| compound | symmetry | case | method | remark | result | measured |
|---|---|---|---|---|---|---|
| perovskite RhSmO3 | - | - | HSE06 | - | max. atomic spin moment m_s 4.879 Bohr magnetons | - |
| monoclinic Zn5Hg3S8 | Pm | neutral mercury antisite on the zinc site (Hg_Zn) (site 2 of 5), relative to the pure elements, supercell of 32 atoms | r2SCAN | - | ΔE_f 1.50 eV | - |
| (010) orthorhombic NbZr2Hf2N5 surface | Imm2 | t_film = 6.8 Å | PBEsol | - | WF 2.38 eV | - |
| RuOsPO5 | C2/c | - | r2SCAN | - | volume 11.6 Å³ per atom | - |
| wolframite-type MoNiO4 | - | bismuth-on-nickel substitution (Bi_Ni), sublattice concentration 1/4 | WC | not the ground state | total magnetic moment per cell 5 Bohr magnetons; max. atomic spin moment m_s 1.422 Bohr magnetons | - |
| tetragonal WSi | P4/nmm | germanium-on-silicon substitution (Ge_Si), sublattice concentration 1/16 | LDA | doubtful: it includes the strain energy of another functional's geometry | substitution energy 0.76 eV | - |
| tetragonal MnNi3La2Ge4 | P-4m2 | indium-on-germanium substitution (In_Ge) (site 1 of 3), sublattice concentration 1/16 | PBEsol | - | D(E) averaged from about 0.4 eV below to about 0.4 eV above E_F 0.642 states/eV per atom; near-E_F spin polarization 4.11 %; total magnetic moment per cell 10.87 Bohr magnetons; max. atomic spin moment m_s 2.890 Bohr magnetons | - |
| rhombohedral WYN3 | R3c | oxygen-on-nitrogen substitution (O_N), sublattice concentration 1/24 | r2SCAN | - | a-axis lattice constant 5.581 angstrom; c 13.75 angstrom; mean distance between the dopant and the closest atom 2.104 angstrom; change in average atomic volume -0.040 % | - |
| cubic BeO | F-43m | - | LAK | - | theoretical band gap 8.29 eV | BeO (wurtzite, P63mc): band gap = 10.63 eV (77 K, direct) |
| (11-20) trigonal ScY2N3 surface | P-3m1 | t_film = 10.0 Å | PET-MAD-S 1.6 (machine-learned potential) | - | surface formation energy 2.29 J/m^2 | - |
| monoclinic Au3Pd2La2 | C2/m | - | PET-OMAD-S (machine-learned potential) | - | formation energy per atom -0.76 eV/atom | - |
| monoclinic Zn2Pb3S5 | C2/m | neutral lead antisite on the zinc site (Pb_Zn), relative to the pure elements, supercell of 30 atoms | r2SCAN | - | ΔE_f 0.04 eV | - |
| (10-10) rhombohedral HgCd2O3 surface | R-3m | t_film = 4.9 Å | PBEsol | - | surface formation energy 1.07 J/m^2 | - |
| SbSeCl | P21/m | sheet, 3 layers | EV93 | - | theoretical band gap 1.26 eV | - |
| (110) monoclinic Ru5Nb2Ti3 surface | P2/m | t_film = 5.6 Å | r2SCAN | - | D(E) averaged from about 0.2 eV below to about 0.2 eV above E_F 0.776 states/eV per atom | - |
| monoclinic Mo2SeTe3 | Pm | 2D sheet, 1L | r²SCAN+rVV10+SOC | - | D(E) averaged from about 0.2 eV below to about 0.2 eV above E_F 0.213 states/eV per atom | - |
| (100) orthorhombic Zn3SSeTe surface | Imm2 | t_film = 6.1 Å | MACE-MPA-0 (machine-learned potential) | - | surface formation energy 0.28 J/m^2 | - |
| Sc2Pd2Sn | R-3m | (0001) surface, 4.9 Å film | LDA | - | theoretical band gap 0.00 eV | - |
| (110) tetragonal CuNi2Ru2 surface | I4/mmm | t_film = 3.7 Å | BEEF-vdW | - | WF 5.09 eV | - |
| Lu2ScAlO6 | C2/m | Ti substituting for Sc, 1 in 4 | r²SCAN+D3(BJ)-ATM | - | total magnetic moment per cell 1 Bohr magnetons; max. atomic spin moment m_s 0.716 Bohr magnetons | - |
| orthorhombic Ag8V5Ti | Amm2 | - | r2SCAN | doubtful | theoretical density 8.346 g/cc; ⟨d_NN⟩ 2.756 angstrom; a-axis lattice constant 4.618 angstrom; lattice parameter b 4.618 angstrom; c 21.75 angstrom; average distance between Ti and its 14 nearest neighbours 2.947 angstrom | - |
| KMgAgS2 | P2/c | neutral S-on-Ag antisite, 40-atom cell | M08-HX | doubtful | theoretical widest DOS gap near the Fermi level E_F 3.326 eV | - |
| orthorhombic Zn3Ir3Mg2 | Amm2 | neutral zinc vacancy defect (Vac_Zn) (12-fold site), 24-atom supercell | LDA | - | D(E) averaged from about 0.4 eV below to about 0.4 eV above E_F 0.659 states/eV per atom | - |
| chalcopyrite-type CuPN2 | - | gallium-on-phosphorus substitution (Ga_P), sublattice concentration 1/8 | r2SCAN | - | total magnetic moment per cell 2 Bohr magnetons; max. atomic spin moment m_s 0.202 Bohr magnetons | - |
| orthorhombic Zn5Rh5Sr2 | Pmmm | europium-on-strontium substitution (Eu_Sr) (next to 12 Rh and 6 Zn), sublattice concentration 1/4 | PBEsol | - | substitution energy -0.44 eV | - |
| (11-20) trigonal PbRaTeO6 surface | P312 | t_film = 11.0 Å | r2SCAN | doubtful: the cell isn't fully relaxed | CBM depth below vacuum 5.15 eV | - |
| orthorhombic BaO3 | Aea2 | - | PBEsol | - | Debye temperature from elastic constants 257.4 K | - |
| tetragonal Bi2La2O4I3Br | I4mm | - | HSE06+D3 | - | lowest photon energy hν with α ≥ 10 μm⁻¹ 4.073 eV; reflectance at 589 nm 16.21 %; refractive index at 589 nm 2.348; imaginary part of the refractive index at 589 nm 0.000; refractive index at 193 nm 2.339; imaginary part of the refractive index at 193 nm 1.533 | - |
| trigonal Ga2Au6Ca | P-31m | neutral calcium antisite on the gallium site (Ca_Ga), 27-atom supercell | PBEsol | - | D(E) averaged from about 0.4 eV below to about 0.4 eV above E_F 0.347 states/eV per atom | - |
| VMoPd | P4/nmm | - | r²SCAN-L | - | volume 14.8 Å³ per atom | - |
| Fr4HfTe4 | I-42m | (110) surface, 16.4 Å film | HSE06 | - | ionization potential 4.31 eV | - |
| β-Ge3N4 | P63/m | - | r²SCAN+rVV10 | - | theoretical widest DOS gap near the Fermi level E_F 2.644 eV; theoretical energy of the lowest unoccupied state relative to the highest occupied state 2.644 eV | - |